Rb2Mg2S3 (C2/m, no. 12); r2SCAN+rVV10; C46 -0.8 GPa
C2H5O3Re (P21/c, no. 14); r2SCAN+rVV10; C46 1.7 GPa
In7GaP8 (F-43m, no. 216); r2SCAN+rVV10; C11 103 GPa; C12 56.9 GPa; C44 47.7 GPa
Sr3Cr2O8 (C2, no. 5); r2SCAN+U; C46 -5.2 GPa